r2SCAN gives As3Ca2Pd2Pt2 (#119) a density of 8.49 g/cm3, a decomposition energy (negative if stable) of 5 meV/atom, a cohesive energy per atom of 4.50 eV per atom and a D(EF) of 0.36 per eV per atom.
r2SCAN+D4 predicts that BiIS (#123) has a density of 6.31 g/cm3 and a decomposition energy (negative if stable) of 211 meV/atom. In experiments on BiIS (paraelectric phase I, Pnma), the density is 6.75 g/cm³ (X-ray density).
r2SCAN+rVV10 predicts that NbSe4Tl3 (#217) has a density of 6.99 g/cm3, a decomposition energy (negative if stable) of -44 meV/atom and a cohesive energy per atom of 3.76 eV per atom.
PBE predicts that Cu2Zr (#139) has a density of 7.74 g/cm3, a decomposition energy (negative if stable) of 50 meV/atom, a cohesive energy per atom of 4.55 eV per atom and a D(EF) of 0.43 per eV per atom.
r2SCAN+rVV10 gives Tl2CdSe4 (I-4) a density of 6.78 g/cm3, a decomposition energy (negative if stable) of 42 meV/atom and a cohesive energy per atom of 2.78 eV per atom.
PBEsol gives AlRbS4Si (#23) a density of 2.34 g/cm3.
r2SCAN gives Al3Mo2Zn9 (#164) a density of 6.45 g/cm3, a decomposition energy (negative if stable) of 23 meV/atom, a cohesive energy per atom of 2.64 eV per atom and a D(EF) of 0.26 per eV per atom.
r2SCAN gives As3KZn4 (#166) a density of 5.00 g/cm3 and a cohesive energy per atom of 2.30 eV per atom.
r2SCAN gives AuF (#194) a density of 12.91 g/cm3 and a D(EF) of 0.52 per eV per atom.
r2SCAN+rVV10 predicts that Lu2PI2 (P-3m1) has a density of 7.37 g/cm3, a decomposition energy (negative if stable) of -99 meV/atom, a cohesive energy per atom of 4.77 eV per atom and a D(EF) of 0.25 per eV per atom.
PBEsol gives AgO4Tc (#31) a density of 4.94 g/cm3.
r2SCAN gives CaV2O6 (C2/m) a density of 3.10 g/cm3, a decomposition energy (negative if stable) of -12 meV/atom and a cohesive energy per atom of 5.98 eV per atom.
r2SCAN+rVV10 predicts that rock-salt ClTl (#225) has a density of 6.18 g/cm3, a decomposition energy (negative if stable) of 38 meV/atom and a cohesive energy per atom of 3.01 eV per atom. In the lab, it shows a density of 6.37 g/cm³ (NaCl structure). In the lab, ClTl (Pm-3m) shows a cohesive energy of 121.7 kcal/mol.
r2SCAN gives CdZnS2 (I-42d) a density of 4.51 g/cm3, a decomposition energy (negative if stable) of 8 meV/atom and a cohesive energy per atom of 3.00 eV per atom.
r2SCAN+U gives CsFeO2 (#122) a density of 4.94 g/cm3 and a decomposition energy (negative if stable) of -107 meV/atom.
PBE predicts that LiCuGe2Te3 (R3m) has a density of 5.80 g/cm3, a decomposition energy (negative if stable) of 71 meV/atom and a cohesive energy per atom of 3.06 eV per atom.
r2SCAN gives MgRhY2 (#225) a density of 5.55 g/cm3, a decomposition energy (negative if stable) of 133 meV/atom, a cohesive energy per atom of 4.25 eV per atom and a D(EF) of 0.66 per eV per atom.
r2SCAN+rVV10 predicts that ClKSeSn (#31) has a density of 3.90 g/cm3 and a cohesive energy per atom of 3.44 eV per atom.
r2SCAN+rVV10 predicts that GaSb (#119) has a density of 6.89 g/cm3, a decomposition energy (negative if stable) of 261 meV/atom, a cohesive energy per atom of 2.86 eV per atom and a D(EF) of 0.35 per eV per atom. In experiments on GaSb (F-43m), the density is 5.61 g/cm³ (300 K) and the cohesive energy is 138.6 kcal/mol.
r2SCAN+rVV10 predicts that SnTe (#63) has a density of 6.46 g/cm3, a decomposition energy (negative if stable) of 26 meV/atom and a cohesive energy per atom of 3.24 eV per atom. As measured, SnTe (Fm-3m) has a density of 6.445 g/cm³ (single crystal, 300 K) and a cohesive energy of 568 kJ/mol, or 2.94 eV per atom (heats of formation).
r2SCAN+rVV10 predicts that HfS4SrTl2 (#15) has a density of 6.51 g/cm3, a decomposition energy (negative if stable) of 10 meV/atom and a cohesive energy per atom of 4.70 eV per atom.
r2SCAN+rVV10 predicts that As2GeK2 (#72) has a density of 3.31 g/cm3, a decomposition energy (negative if stable) of -34 meV/atom and a cohesive energy per atom of 2.92 eV per atom.
r2SCAN gives BaIn2Pd3 (#191) a density of 8.63 g/cm3, a cohesive energy per atom of 3.88 eV per atom and a D(EF) of 0.26 per eV per atom.
r2SCAN+rVV10 predicts that BaHNRa (#166) has a density of 6.53 g/cm3, a decomposition energy (negative if stable) of 9 meV/atom and a cohesive energy per atom of 3.39 eV per atom.
r2SCAN predicts that BaPtSn3 (#221) has a density of 7.43 g/cm3, a decomposition energy (negative if stable) of 511 meV/atom, a cohesive energy per atom of 3.72 eV per atom and a D(EF) of 0.61 per eV per atom.
r2SCAN+D4 predicts that CN2Zn (#122) has a density of 3.40 g/cm3 and a decomposition energy (negative if stable) of -126 meV/atom.
r2SCAN predicts that InO6TaTi (#14) has a density of 7.05 g/cm3, a decomposition energy (negative if stable) of 10 meV/atom and a cohesive energy per atom of 6.42 eV per atom.
r2SCAN predicts that BaCsSb (#194) has a density of 5.10 g/cm3, a decomposition energy (negative if stable) of 25 meV/atom and a cohesive energy per atom of 2.74 eV per atom.
r2SCAN predicts that Ge2HgSr5 (#140) (spin polarisation off) has a density of 4.69 g/cm3, a cohesive energy per atom of 2.73 eV per atom and a D(EF) of 0.722 per eV per atom.
r2SCAN+rVV10 predicts that AuInCl4 (C2/c) has a density of 4.68 g/cm3, a decomposition energy (negative if stable) of 77 meV/atom and a cohesive energy per atom of 2.95 eV per atom.
r2SCAN predicts that F6GaLu (#148) has a density of 5.14 g/cm3, a decomposition energy (negative if stable) of 27 meV/atom and a cohesive energy per atom of 5.18 eV per atom.
r2SCAN predicts that BeP (I4/mmm) has a density of 2.16 g/cm3, a decomposition energy (negative if stable) of 86 meV/atom, a cohesive energy per atom of 3.86 eV per atom and a D(EF) of 0.05 per eV per atom.